DFT results

1. Hf1 K3 S6 Y2 (C2/m): DFT-r2SCAN ⟨V_Bader⟩(K) 20.5 Å³, ⟨V_Bader⟩(Y) 14.8 Å³, ⟨V_Bader⟩(Hf) 13.2 Å³, ⟨V_Bader⟩(S) 31.6 Å³
2. Cu2 Ga2 La1 Pd1 (Cmmm): DFT-r2SCAN second-order elastic constant C44 47.7 GPa, second-order elastic constant C55 50.5 GPa, second-order elastic constant C66 41.2 GPa
3. Al1 Ti2 Zn5 (Pbam): DFT-r2SCAN closest Ti–Al contact distance 2.72 Å, shortest Zn–Zn distance 2.72 Å
4. Hf2Pt9Au (P4/mmm): DFT-r2SCAN unscreened intraband plasma energy 4.34 eV, lowest bare plasma energy over all polarisations 3.37 eV, solar energy absorption of an opaque layer 40 %, fraction of daylight transmitted by a 10-nm-thick film 11 %, hyperbolic spectral bandwidth Δ(ħω) 0.00 eV, mean ε2 over 800–2500 nm (interband only, no Drude term) 31